Task: estimate the r2SCAN meta-GGA result for AsS3Sc6 (P21/m).
Answer: volume per atom 19.7 Å^3/atom

Task: estimate the r2SCAN+rVV10 result for neutral V_S in As2Cd2S5Sr6 (R-3m).
Answer: net magnetic moment of the vacancy supercell relative to the pristine supercell 0.00 μB